tetragonal YRhAu2 (P4/mmm), neutral interstitial boron atom, 32-atom cell, from the pure elements by GGA-PBEsol -> energy of formation 1.07 eV
monoclinic In2Ga2S5Se (C2), neutral sulfur vacancy (site 1 of 3), 30-atom cell, from the pure elements by TM (remark: doubtful: it includes the strain energy of another functional's geometry) -> energy of formation 1.53 eV
monoclinic Sr2CaPbSe4 (P2/m), neutral lead on the calcium site, 32-atom cell, from the pure elements by r2SCAN+SOC -> energy of formation 3.54 eV
orthorhombic WV2IrO8 (Imm2), neutral oxygen vacancy (site 4 of 4), 36-atom cell, from the pure elements by HSE (remark: doubtful: it includes the strain energy of another functional's geometry) -> energy of formation 4.32 eV
monoclinic Ga3Al3PAs5 (Pm), neutral aluminum vacancy (site 1 of 3), 24-atom cell, from the pure elements by PET-OMAD-S (machine-learned potential) -> energy of formation 3.51 eV
trigonal Ta2WSe2Te4 (P3m1), neutral tantalum vacancy (site 2 of 2), 36-atom cell, from the pure elements by MACE-MPA-0 (machine-learned potential) (remark: doubtful: it includes the strain energy of another functional's geometry) -> energy of formation 1.94 eV
tetragonal ScZrS (P4/nmm), neutral scandium on the zirconium site, 24-atom cell, from the pure elements by PET-OMAD-S (machine-learned potential) -> energy of formation -0.09 eV
hexagonal ZrWMo2S8 (P-6m2), neutral molybdenum vacancy, 36-atom cell, from the pure elements by r2SCAN+SOC (remark: doubtful: it includes the strain energy of another functional's geometry) -> energy of formation 6.09 eV
IrRh2Al3 (P4/mmm), neutral Ir-on-Al antisite (next to 8 Rh), 24-atom cell, from the pure elements by GGA-PBEsol -> energy of formation 3.69 eV
trigonal W2MoAl3N6 (P3m1), neutral aluminum vacancy (site 2 of 3), 48-atom cell, from the pure elements by r²SCAN -> energy of formation 6.78 eV
tetragonal CaNi8 (I4/mmm), neutral interstitial hydrogen atom, 27-atom cell, from the pure elements by GGA-PBEsol -> energy of formation -0.39 eV
tetragonal InGaAl2N4 (I-42m), neutral indium vacancy, 40-atom cell, from the pure elements by AM05 (remark: doubtful: it includes the strain energy of another functional's geometry) -> energy of formation 6.11 eV
tetragonal SrPdSb (I4_1md), neutral strontium vacancy, 30-atom cell, from the pure elements by r2SCAN+SOC (remark: doubtful: it includes the strain energy of another functional's geometry) -> energy of formation 4.13 eV
monoclinic Ba3Ga4Si2 (C2/m), neutral gallium vacancy (next to 1 Ga and 2 Si), 27-atom cell, from the pure elements by GGA-PBEsol -> energy of formation 1.77 eV
orthorhombic Ca2MgPAs (Cmc2_1), neutral arsenic on the phosphorus site, 30-atom cell, from the pure elements by MACE-MPA-0 (machine-learned potential) -> energy of formation 0.00 eV
orthorhombic V3Co13 (Amm2), neutral interstitial hydrogen atom, 32-atom cell, V-rich by WC (remark: doubtful: it includes the strain energy of another functional's geometry) -> energy of formation -0.26 eV
hexagonal LaNi3Cu2 (P6/mmm), neutral copper vacancy, 36-atom cell, from the pure elements by GGA-PBEsol -> energy of formation 0.91 eV
tetragonal AgCuTl2Cl6 (I4/mmm), neutral thallium on the chlorine site (site 2 of 2), 30-atom cell, from the pure elements by HSE (remark: doubtful: it includes the strain energy of another functional's geometry) -> energy of formation -0.45 eV
RbGaHf2O6 (P4/mmm), neutral Ga-on-Hf antisite, 30-atom cell, from the pure elements by r²SCAN -> energy of formation 7.30 eV
tetragonal La2Rh4ZnGa3 (P-4m2), neutral rhodium vacancy (site 2 of 3), 30-atom cell, from the pure elements by r2SCAN+rVV10+SOC (remark: doubtful: it includes the strain energy of another functional's geometry) -> energy of formation 1.97 eV
tetragonal LaMn4Al8 (I4/mmm), neutral aluminum on the manganese site, 26-atom cell, from the pure elements by GGA-PBEsol (remark: not the ground state) -> energy of formation -0.13 eV
monoclinic Cd2SSe (Cm), neutral interstitial lithium atom, 32-atom cell, from the pure elements by r²SCAN -> energy of formation -0.05 eV
trigonal HfTi3C2 (P-3m1), neutral hafnium vacancy, 36-atom cell, from the pure elements by r²SCAN -> energy of formation 4.79 eV
hexagonal Nb4InGaC2 (P-6m2), neutral carbon vacancy, 32-atom cell, from the pure elements by r2SCAN+SOC -> energy of formation 2.69 eV